Computed values

BEEF-vdW predicts that PbMg2Cl6 [P-31m] (applied [1-100]–[11-20] shear of +2.25%) has a computed smallest direct gap of 4.365 eV.
HSE gives MgHg2STe2 [Cm] (at 0.5 GPa) a computed smallest direct gap of 0.871 eV.